crystal  symmetry  system  theory  remark  result  experiment
Ti4GaC3  P63/mmc  -  DFT-r2SCAN  -  a-axis length 3.080 Å; unit cell dimension c 23.18 Å  a = 3.06 Å (MAX phase)
pentatungsten trisilicide  No. 15  -  DFT-r2SCAN  -  a-axis length 10.81 Å; unit-cell parameter b 9.616 Å; unit cell dimension c 4.943 Å  -
GeSi$_{13}$  No. 1  -  DFT-r2SCAN  -  a-axis length 5.461 Å; unit-cell parameter b 6.684 Å; unit cell dimension c 8.627 Å  -
La-Y-Ga compound LaYGa$_2$  No. 123  -  DFT-r2SCAN  -  a-axis length 3.668 Å; unit cell dimension c 7.340 Å  -
Pd-Sn compound PdSn$_4$  No. 12  antimony on the tin site (site 3 of 3), 1 out of 24  DFT-PBEsol  -  a-axis length 9.201 Å; unit-cell parameter b 9.133 Å; unit cell dimension c 5.609 Å; average bond length at the dopant site (2 nearest neighbors) 2.764 Å; volume change per atom 0.139 %  -
ZrSiO4  I41/amd  Be substituting for Si, 25% Be  DFT-r2SCAN  -  a-axis length 6.612 Å; unit cell dimension c 5.983 Å; average bond length at the dopant site (4 nearest neighbors) 1.622 Å; volume change per atom -0.440 %  -
cobalt nickel silicide CoNiSi$_4$  No. 59  aluminum on the cobalt site, 1 out of 4  DFT-r2SCAN  -  a-axis length 3.829 Å; unit-cell parameter b 5.436 Å; unit cell dimension c 7.644 Å; average bond length at the dopant site (8 nearest neighbors) 2.484 Å; volume change per atom 4.988 %  -
Ba-In-Ga compound Ba$_2$InGa$_7$  No. 115  -  DFT-r2SCAN  -  a-axis length 4.631 Å; unit cell dimension c 10.88 Å  -
calcium nitride Ca$_3$N  No. 193  -  DFT-r2SCAN  -  a-axis length 6.582 Å; unit cell dimension c 6.275 Å  -
H$_2$InAsO$_5$  No. 2  cadmium on the indium site, 1 out of 4  DFT-r2SCAN  -  a-axis length 5.546 Å; unit-cell parameter b 5.702 Å; unit cell dimension c 6.826 Å; average bond length at the dopant site (6 nearest neighbors) 2.276 Å; volume change per atom 1.234 %  -
Pd-Cd compound Pd$_3$Cd  No. 194  -  DFT-PBEsol  -  a-axis length 5.587 Å; unit cell dimension c 4.590 Å; crystallographic density D$_x$ 11.56 g/cm³; mean NN distance 2.774 Å; Cd–neighbour distance averaged over the 12 closest atoms 2.803 Å  -
Ga$_3$AlAs$_3$Sb  No. 160  -  DFT-r2SCAN  -  a-axis length 4.097 Å; unit cell dimension c 80.28 Å  -
Nb-W compound NbW$_7$  No. 123  molybdenum on the tungsten site (site 4 of 4), 1 out of 28  DFT-r2SCAN  -  a-axis length 4.500 Å; unit cell dimension c 6.365 Å; average bond length at the dopant site (8 nearest neighbors) 2.753 Å; volume change per atom -0.045 %  -
Ba4Ca5  I4/mmm  Y substituting for Ba, 1 in 12  DFT-r2SCAN  -  a-axis length 12.24 Å; unit cell dimension c 6.160 Å; average bond length at the dopant site (12 nearest neighbors) 4.118 Å; volume change per atom -3.299 %  -
Th-Pd-Pb compound ThPdPb  No. 216  iridium on the palladium site, 1 out of 8  DFT-r2SCAN  -  a-axis length 6.839 Å; average bond length at the dopant site (8 nearest neighbors) 2.941 Å; volume change per atom 0.007 %  -
GaAlSe3  C2/m  -  r2SCAN+D3(BJ)  -  a-axis length 12.85 Å; unit-cell parameter b 3.670 Å; unit cell dimension c 10.41 Å; crystallographic density D$_x$ 4.532 g/cm³; mean NN distance 2.398 Å; lattice angle β of the conventional cell 95.14 degrees  -
NiTeO$_4$  No. 74  -  DFT-r2SCAN  not the ground state  a-axis length 5.979 Å; unit-cell parameter b 6.093 Å; unit cell dimension c 8.562 Å  -
sulfuric anhydride  No. 14  niobium on the sulfur site, 1 out of 8  r2SCAN+D3(BJ)  -  a-axis length 6.065 Å; unit-cell parameter b 4.253 Å; unit cell dimension c 9.162 Å; average bond length at the dopant site (2 nearest neighbors) 1.774 Å; volume change per atom 6.207 %  -
BCTSe  No. 40  gallium on the tin site, 1 out of 4  DFT-r2SCAN  -  a-axis length 10.96 Å; unit-cell parameter b 11.40 Å; unit cell dimension c 6.753 Å; average bond length at the dopant site (4 nearest neighbors) 2.428 Å; volume change per atom -1.271 %  -
tetragonal SiS2  I-42d  Fe substituting for Si, 6.25% Fe  DFT-HSE06  -  a-axis length 5.619 Å; unit cell dimension c 8.628 Å; average bond length at the dopant site (4 nearest neighbors) 2.219 Å; volume change per atom 0.453 %  -
tellurium  No. 152  -  DFT-r2SCAN  -  a-axis length 4.605 Å; unit cell dimension c 5.911 Å  a = 4.457, c = 5.926 Å (α (γSe type), 298 K)
tantalum boride Ta$_3$B$_2$  No. 127  scandium on the tantalum site (12-fold site), 1 out of 18  DFT-r2SCAN  -  a-axis length 6.197 Å; unit cell dimension c 3.297 Å; average bond length at the dopant site (12 nearest neighbors) 2.737 Å; volume change per atom 0.471 %  -
Ti-W-Mn compound TiW$_2$Mn  -  film, in (110) orientation,, thickness ≈ 9 Å  DFT-PBEsol  -  a-axis length 4.320 Å; unit-cell parameter b 6.109 Å; mean NN distance 2.565 Å; vertical height h between the lowest and highest atoms 6.597 Å  -
germanium oxide  No. 122  -  DFT-r2SCAN  -  a-axis length 5.049 Å; unit cell dimension c 7.529 Å  -